diamond cubic Si, substitutional cadmium atom (Cd_{Si}), charge 0, spin 1, about C3v symmetry, nucleus: Si with 4 Si at 2.36 Å, 3.73 Å from the atom with the most spin, mean of 6 alike by HSE06 (remark: the ground state is unsure; the isotropic part lacks core polarization) -> isotropic ²⁹Si hyperfine coupling a -8.37 MHz, axial ²⁹Si hyperfine coupling b (A∥ = a + 2b) -2.48 MHz
the gas-phase reaction TaCl5 + HF → TaFCl4 + HCl by CCSD(T)//PBE0-D3(BJ) -> reaction enthalpy at 298 K -32.4 kJ/mol
gaseous GeMeF, name: fluoro(methyl)germanium by ωB97M-V//ωB97X-D3(BJ) -> Ge 4p share of the orbital emptied by vertical ionization 34 %, C 2p share of the orbital emptied by vertical ionization 27 %, Ge 4s share of the orbital emptied by vertical ionization 21 %, F 2p share of the orbital emptied by vertical ionization 8 %, H 1s share of the orbital emptied by vertical ionization 4 %, root-mean-square radius of the orbital emptied by vertical ionization 1.7 Å
a-Al2O3 slab with 7.2 surface OH per nm², reaction O-H* + Mo(PhEt)2 → O-Mo(PhEt)(PhEt·H)* (Mo(PhEt)2 = bis(ethylbenzene)molybdenum) at a full inhibitor layer of butylphosphonic acid (bound by BuPO3H2 + OH* → PC4H10O3* + H2O; 5.4 per nm²), surface cell area 1.11 nm², p = 10 Pa by transition-state theory on optB88-vdW//r2SCAN+rVV10 (remark: not checked against measurements; a surface atom is drawn up, over an unknown barrier; crowded by its periodic images; from a constrained structure, not a true saddle; one patch of a glass that a learned potential made; the reference layer relaxed to a lower form; the slab has a lower form; with estimated vibrations) -> log10 of the rate constant of the reaction from the adsorbed state in s⁻¹ (250 °C) -149.0
hydroxylated cubic bixbyite In2O3(111) (3.4 bridging OH/nm²), C atom (in C6H18HfN3; bonded to 3 H and N; one of 6 alike) of the adsorbed product of the step O-H* + Hf(NMe2)4 → O-Hf(NMe2)3* + HNMe2, areal coverage of 0.56 per square nanometer by PBEsol ΔSCF on r2SCAN+rVV10 geometries (remark: its lab check passed, but had no case like this; the product may have lower forms) -> core-level C 1s binding energy (from the vacuum level of the adsorbate-free surface, calibrated to one measured line) 289.58 eV
zinc-blende SiGe [F-43m], vacancy on the silicon sublattice (V_{Si}), an ordered alloy, charge +1, spin 1/2, about C3v symmetry, nucleus: Si with 4 Ge at 2.40 to 2.43 Å, 5.95 Å from the atom with the most spin, mean of 3 alike by r2SCAN on HSE06 geometries (remark: sensitive to the k-mesh) -> net spin on the atom (in its Voronoi cell) 0.023 electrons
single-silanol-terminated (101) surface of α-cristobalite SiO2 with a hydroxyl density of 4.9 nm⁻², etch step (*O)SiF3 + H2S(g) → *OH + SiF3(SH)(g) (H2S breaking the last Si-O back bond; once the site has reacted with 2 HF), computational cell spanning 1.63 nm² in the surface plane by HSE06-D3(BJ)//r2SCAN+rVV10 (remark: not checked against measurements) -> adsorption energy before reaction (negative if bound) -0.50 eV, reaction energy (from the separated reactants to the separated products) 0.79 eV, reaction energy (from the separated reactants to the separated products, at the best site found) 0.72 eV, reaction energy (from the separated reactants to the adsorbed products, before desorption) 0.21 eV, desorption energy of the gaseous product 0.58 eV
dissociation of adsorbed CH2C(CH2)CHO into adsorbed CH2C(CH2)CO and H on Ru(0001) by rev-vdW-DF2 -> C-H distance in the transition state (breaking bond) 1.53 Å, magnitude of the transition state's imaginary frequency (rigid slab) 705 cm-1, net Bader charge on the adsorbate in the transition state -0.78 e, zero-point correction to the forward barrier -0.14 eV
Mo(C6H6)(CO)3(g) + 6 HCOOH(g) → Mo(s) + 15 CO(g) + 9 H2(g) by RPBE//rev-vdW-DF2 (remark: this method missed its lab check, putting depositions too far uphill) -> electronic reaction energy 14.69 eV, reaction free energy with each gas at 1 bar (200 °C) 0.68 eV, reaction free energy with each gas at 1 bar (300 °C) -1.70 eV, reaction free energy with each gas at 1 bar (400 °C) -4.09 eV
*SiFI2 → *SiFI + *I on C54-TiSi2(111) (Si-terminated) by optB88-vdW//rev-vdW-DF2 (remark: the same calculation in rev-vdW-DF2 missed its lab check) -> activation barrier from the adsorbed reactant 0.09 eV
a free-standing (112) film of 8 cation layers cut from tetragonal (P42/nmc) HfO2, indexed on a 3.6 × 3.6 × 5.2 Å cell, at +1.5% biaxial strain, bare by r2SCAN+rVV10 (remark: not checked against measurements; it may have no barrier to the lower form; only metastable) -> spacing between cation layers 7 and 8 (counted from the face with the higher vacuum level) 1.363 Å
GaAs [F-43m], under (001)[100] shear, all other stress components relaxed by PBEsol -> true shear stress (at 1.4% shear strain) 0.78 GPa, true shear stress (at 3.5% shear strain) 1.92 GPa, true shear stress (at 7% shear strain) 3.80 GPa, true shear stress (at 10.5% shear strain) 5.60 GPa, true shear stress (at 14% shear strain) 7.31 GPa, true shear stress (at 17.5% shear strain) 8.60 GPa